Calculated properties

r2SCAN+rVV10 gives C16H24Br2N4O2S2 (P-1) a VB1–VB2 splitting of 0.28 eV.
r2SCAN+rVV10 predicts that BrIORb4 (Cmcm) has a mean Bader effective charge QB of Rb of 0.80 e, a mean Bader effective charge QB of O of -1.51 e, a mean Bader effective charge QB of I of -0.82 e and a mean Bader effective charge QB of Br of -0.86 e.
r2SCAN+rVV10 gives SeTe2Zr2 (P-3m1) a ħω_p of 3.03 eV, a root mean square (RMS) electron velocity on the Fermi surface of 5.28 ×10⁵ m/s, a ρ·λ of 30.2 ×10⁻¹⁶ Ω m², a min. plasma freq. of 1.16 eV, a plasma frequency along the direction where it is highest of 3.61 eV and a figure of merit ρλ along the optimal transport axis of 21.6 ×10⁻¹⁶ Ω m².
r2SCAN shifted to the HSE06 gap predicts that potassium barium protactinium oxide (K4Ba3PaO8) (C2/m) has a photon energy hν at the 10 per micron onset of direct absorption of 1.71 eV and an ideal PCE at 0.5 μm absorber thickness (direct transitions only) of 27.4 %.
r2SCAN shifted to the HSE06 gap gives silver niobium oxide (AgNb3O8) (Ibam) a real part of the refractive index for E ∥ a at 589 nm of 2.53, a refractive index nb at 589 nm of 2.56 and a refractive index n in the crystallographic c direction at λ = 589 nm of 2.43.
r²SCAN predicts that B24Be2C (C222) has a convex hull distance ΔE_hull of 0.0 meV atom⁻¹, a crystal binding energy relative to isolated atoms of 6.20 eV atom⁻¹ and a ρ_calc of 2.50 g/cm^3.
r²SCAN gives ZrPd2Pt8 (C2/m) (remark: metallic, and in good metals electrons carry most of the heat) a bulk-to-shear modulus ratio of 3.28, a longitudinal sound velocity of 4.29 km/s, a transverse sound velocity of 2.00 km/s, an average sound velocity of 2.25 km/s, a Debye temperature of 268 K and a minimum lattice thermal conductivity of 0.74 W m-1 K-1.
r2SCAN+U gives barium iron ruthenium oxide (Ba3Fe2RuO9) (P-3m1) a V/N of 13 A^3/atom.
r²SCAN predicts that yttrium ruthenium germanide (Y2Ru3Ge5) (Ibam) (remark: metallic, and in good metals electrons carry most of the heat) has a bulk-to-shear modulus ratio of 1.93, a longitudinal sound velocity of 5.58 km/s, a transverse sound velocity of 3.09 km/s, an average sound velocity of 3.44 km/s, a Debye temperature of 395 K and a minimum lattice thermal conductivity of 0.97 W m-1 K-1.
r2SCAN+rVV10 gives thallium mercury rhenium chloride (Tl2HgReCl8) (P-1) a dNN(Hg–Cl) of 2.30 angstrom, a dNN(Re–Cl) of 2.36 angstrom and a dNN(Tl–Cl) of 3.11 angstrom.
r2SCAN+rVV10 predicts that Br5Cl3K8 (R-3m) has a convex hull distance ΔE_hull of 4 meV atom⁻¹, a crystal binding energy relative to isolated atoms of 3.26 eV atom⁻¹ and a ρ_calc of 2.56 g/cm^3.
r2SCAN shifted to the HSE06 gap predicts that CaAgGe2O6 (C2/c) has a real part of the refractive index at 589 nm with the electric field 18° off the b axis of 2.11, a 589 nm refractive index for polarization 25° off the c-axis of 2.32 and a refractive index at 589 nm in a direction 7° from the a axis of 2.37.
r2SCAN+U predicts that CuGe2MgO6 (C2/c) has a ⟨V_Bader⟩(Cu) of 9.4 Å^3, a ⟨V_Bader⟩(Mg) of 4.6 Å^3, a ⟨V_Bader⟩(Ge) of 7.7 Å^3 and a ⟨V_Bader⟩(O) of 13.4 Å^3.
r2SCAN+rVV10 predicts that BaGeTe3 (C2/m) has a ΔEf of -0.8 eV atom⁻¹.
r2SCAN+rVV10 gives sodium thallium silver chloride (NaTlAgCl3) (P21/m) an effective mass of holes in the c direction of 1.1 m0, a hole eff. mass (b direction) of 1.8 m0 and an effective hole mass mh along the reciprocal axis a* of 49 m0.
r2SCAN+U+rVV10 predicts that Cl7Mo3Se (Cm) has a calculated lowest direct bandgap of 2.61 eV.